Simulation summary

Task: estimate the DFT-PBEsol result for a neutral interstitial H atom in MgFeCr₄O₈ in No. 44 (relative to the pure elements, supercell of 28 atoms).
Answer: ΔEf 1.19 eV

Q: What does PET-OMat-S (machine-learned potential) give for a neutral Sn antisite on the vanadium site in V₂FeNiSn₂ in No. 122 (relative to the pure elements, supercell of 24 atoms)?
A: The ΔEf is 0.67 eV.